DFT results

amorphous In-Ga-Zn oxide (In:Ga:Zn = 4:2:3), O atom (bonded to 2 In and 1 Zn; 2.64 Å from the defect) at interstitial H (charge -1; as H on metal; nearest metals Zn at 1.8 Å, In at 1.9 Å, Zn at 3.0 Å, Zn at 3.1 Å and In at 3.2 Å)
functional: r2SCAN
remark: such values missed their lab check; a learned potential made the glass; usually not the lowest form at this charge
C_Q(¹⁷O): 4.88 MHz
η (EFG): 0.44

p(2×1)-O/Mo(110) (0.5 ML, threefold hollow), O atom (in C5MoO5; bonded to C; 3.4 Å above the adsorbate-free surface's top heavy atom) of reacted Mo(CO)6 (split into C5MoO5 (on Mo and O) and CO (on Mo)), 0.89 nm⁻² coverage
functional: r2SCAN+rVV10
remark: other products may be lower
bonded O–C distance: 1.14 Å

low-density amorphous InGaZnO4 (4.75 g/cm³), O atom (bonded to 1 In, 1 Ga and 1 Zn; 3.28 Å from the defect) at an O vacancy (charge +2; the missing O was bonded to 1 In and 3 Zn; nearest metals In at 2.0 Å, Zn at 2.0 Å, Zn at 2.3 Å, Zn at 3.1 Å and Zn at 3.2 Å)
functional: LAK on r2SCAN geometries
remark: such values missed their lab check; a learned potential made the glass
C_Q(¹⁷O): 4.05 MHz

β-Si3N4(0001) surface with OH and NH densities of 6.0 and 6.0 nm⁻², respectively, MoOF4 adsorbed, A = 1.50 nm² per cell
functional: rev-vdW-DF2//r2SCAN+rVV10
remark: not checked against measurements; includes a surface proton's move; the slab has a lower form
molecular adsorption energy (negative if bound): -0.94 eV

gaseous WF2Cl⁺, cation of: chlorodifluorotungsten
functional: ωB97M-V//ωB97X-D3(BJ)
remark: a ground state's spin is unsure
spin degeneracy of the electronic ground state: 3

Mn–Cu pair (neutral atoms, isolated), lowest-energy state found, zero impact parameter, as a function of c.m. collision energy
functional: scalar-relativistic r2SCAN
remark: not checked against measurements
r_min at 1 eV: 1.726 Å
r_min at 3 eV: 1.618 Å
r_min at 10 eV: 1.423 Å
r_min at 30 eV: 1.196 Å
r_min at 100 eV: 0.942 Å
r_min at 300 eV: 0.723 Å

α-quartz silica (space group P3221, trigonal), complex formed by the Cu interstitial and Si-site Al, charge -1, spin 1/2, about C2 symmetry, nucleus: Cu with 2 O at 2.07 Å and 1 Si at 2.30 Å, part of the defect and with the most spin
functional: HSE06
remark: transition-metal guests' couplings missed their lab check; this charge is never the stable one; the orbital term is left out, and may be large
⁶³Cu anisotropic hyperfine constant b (A∥ = a + 2b): 42.1 MHz

Cl–Si(100)(2×1) with one Si–Cl bond per dimer atom, Cl atom (bonded to Si of the surface; Cl-surface Si 2.08 Å) of reacted Cl2 (split into 2 × Cl (on Si)), 0.85 nm⁻² coverage
functional: HSE06 ΔSCF on r2SCAN+rVV10 geometries
remark: other products may be lower
Cl 2p3/2 BE (vs. E_vac of the adsorbate-free surface, one-point calibration to experiment): 204.43 eV

a-In–Ga–Zn–O with cation ratio In:Ga:Zn = 4:1:1, In atom (bonded to 5 O; 2.76 Å from the defect) at interstitial H (charge +1; as a hydroxyl; nearest metals In at 2.4 Å, In at 2.8 Å, In at 2.8 Å, In at 2.9 Å and Ga at 3.0 Å)
functional: r2SCAN
remark: such values missed their lab check, which had only other elements; a learned potential made the glass
QCC C_Q for In-115: -200 MHz
η (EFG): 0.60

CF3C(O)CC(O)CF2O(ads) → CF3C(O)CC(O)CFO(ads) + F(ads) on the Cu(111) surface
functional: r2SCAN+rVV10//rev-vdW-DF2
remark: the same calculation in rev-vdW-DF2 missed its lab check
E_a from the adsorbed reactant: 0.23 eV

Ru3ScC (space group Pm-3m, cubic), at the r2SCAN equilibrium geometry
functional: LAK + Boltzmann transport with a constant mean free path
remark: the same calculation in r2SCAN missed its lab check
apparent carrier conc. n_Hall at 295 K (from magnitude of avg. R_H): 3.42 ×10²² cm⁻³
carrier Hall mobility normalised to a mean free path of 1 nm at 295 K: 1.29 cm2/V·s

amorphous TiO2 with 4.1 OH per 100 Å² of surface, reaction Ru(tmm)(CO)3 → Ru(tmm)(CO)2* + CO (Ru(tmm)(CO)3 = tricarbonyl(trimethylenemethane)ruthenium) at a full inhibitor layer of acetic acid (bound by AcOH + OH* → C2H3O2* + H2O; 4.1 per nm²), A = 1.46 nm² per cell
functional: ωB97M-V//r2SCAN+rVV10
remark: not checked against measurements; one patch of a glass that a learned potential made
reaction energy with the products still adsorbed, referenced to the separated reactants: 0.49 eV
ΔE_r for non-interacting reactants going to non-interacting products: 0.65 eV

AlIr (space group Pm-3m, cubic), freestanding [110]-oriented nanowire, 0.8 nm in diameter,, 16 atoms/cell, cell formula Al8Ir8, 300 K, I ∥ wire axis
functional: r2SCAN
remark: not checked against measurements
ballistic Landauer conductance at μ − E_F = -0.2 eV: 4.01 G₀
ballistic Landauer conductance at μ − E_F = -0.1 eV: 4.01 G₀
ballistic Landauer conductance at μ − E_F = +0.1 eV: 4.97 G₀
ballistic Landauer conductance at μ − E_F = +0.2 eV: 5.04 G₀

monoclinic HfO2 (space group P21/c), Ru on Hf's site, charge +2, spin 1, about C1 symmetry, nucleus: O with 1 Ru at 1.91 Å and 2 Hf at 2.19 Å, 1.91 Å from the atom with the most spin
functional: HSE06
site-projected net spin of p character (PAW sphere): 0.170 electrons

Mo solute at the (20-21)[1-210] symmetrical tilt grain boundary in hcp Ru, one Ru atom replaced by solute per 0.72 nm² of GB, 1.3 Å from the boundary plane
functional: r2SCAN
remark: this method missed its lab check
solute segregation energy, referenced to a substitutional site in bulk Ru (negative values favour segregation): -0.01 eV

rhodium (Rh) (space group Fm-3m, cubic), P_i migration
functional: r2SCAN + harmonic transition-state theory
remark: not checked against measurements; the small cell strains the saddle, raising its energy; most of the impurity would be trapped at vacancies, so a measured diffusivity would be lower
log10 of the diffusion coefficient in m²/s at 100 °C: -34.7
log10 of the diffusion coefficient in m²/s at 400 °C: -22.0
log10 of the diffusion coefficient in m²/s at 800 °C: -16.1
Arrhenius activation energy E_a of diffusion at 400 °C: 2.12 eV
log10 D_0 (D_0 in m²/s, T = 400 °C): -6.1